r²SCAN gives BrCl2RbSr (P4/mbm, tetragonal) an atomic volume of 35.4 Å³ per atom.
PBEsol predicts that Ni4Cu3 (I4/mmm) has an atomic volume of 10.7 Å³ per atom.
PET-OMat-S (machine-learned potential) predicts that MgPd4ScSn2 (R-3m, rhombohedral) has an atomic volume of 17.6 Å³ per atom.
MACE-MPA-0 (machine-learned potential) gives Ba2FeLaO6 (Fm-3m, cubic) (remark: not the ground state) an atomic volume of 15.3 Å³ per atom.